Simulation summary

crystal  symmetry  case  theory  incompressibility [GPa]
FeCoPt  No. 62  at the lattice parameters of FeCoNi  GGA-PBEsol  398
CsLuZnF6  P312  -  PET-MAD-S 1.6+D3(BJ) (machine-learned potential)  33